Sn substituting for Ge in GeSiO4 (space group I-4) (1 in 5) was studied in PBEsol, where its ΔE_sub equals 1.0 eV.
the PbHfO3 (110) surface (space group #12) (11.2 Å thick layer) was studied in rev-vdW-DF2, where its ionization potential equals 5.1 eV.
Within r2SCAN, the Y4RuPt3 (110) surface (space group #123) (4.8 Å thick layer) is found to have a mean NN distance of 2.719 Å, a distance between the top and bottom atomic planes of the slab of 2.757 Å and a shortest interatomic distance of 2.578 Å.
A neutral Si-on-Ga antisite in V5Ga2Si (space group Fmmm) (32-atom cell) was studied in r2SCAN, where its electronic density of states near the Fermi level (within about 0.4 eV) equals 0.536 states/eV per atom.
Within optB86b-vdW, the point defect V(Bi)[0] in Sc4BiAs2 (space group #11) (periodic cell with 28 atoms) is found to have an electronic density of states near the Fermi level (within about 0.4 eV) of 0.760 states/eV per atom.
the Np (100) surface (space group #129) (9.1 Å thick layer) was studied in r2SCAN, where its mean NN distance equals 2.448 Å, its distance between the top and bottom atomic planes of the slab equals 6.830 Å and its shortest interatomic distance equals 2.409 Å.
The point defect Pb(Pt) in Cu3Au-type TiPt3 (substituted fraction x = 1/24) was studied in HSE06, where its electronic density of states near the Fermi level (within about 0.4 eV) equals 0.625 states/eV per atom.
The point defect V(Zr)[0] (12-fold site) in Zr4N (space group #221) (periodic cell with 40 atoms) was studied in HSE06, where its electronic density of states near the Fermi level (within about 0.4 eV) equals 0.669 states/eV per atom.
The (11-20) surface of InAl2BAs4 (space group R3m) (9.8 Å film) was studied in LDA, where its ionization potential equals 4.9 eV.
MgHgZn4Te6 (space group #8) was studied in LDA (remark: doubtful: it includes the strain energy of another functional's geometry), where its E_f equals -0.4 eV/atom.
Within HSE06, the point defect Vac(O)[0] (next to 5 Mg and 1 Zn) in Mg6VZnO8 (space group #123) (32-atom supercell, referenced to the pure elements) is found to have an E_f of 6.2 eV.
Within HSE06, the point defect Sn(As) in BaZrAs2O8 (space group #147) (substituted fraction x = 1/6) (remark: doubtful: it includes the strain energy of another functional's geometry) is found to have a ΔE_sub of 2.3 eV.
MgCdSTe (space group #156) was studied in HSE06, where its calculated widest gap in the density of states around EF equals 1.313 eV and its calculated E_gap (HOMO-LUMO) equals 1.313 eV.
The (010) surface of IrNi5 (space group Cm) (6.4 Å film) was studied in PBEsol, where its vacuum work function equals 4.7 eV.
Within PBEsol, ordered Sn0.25Si0.25Ge0.5 (space group #26) is found to have an E_f of 0.1 eV/atom.
Within HSE06, the Li2ZrF6 (10-11) surface (space group #162) (12.6 Å thick layer) is found to have a calculated band-gap energy of 8.7 eV.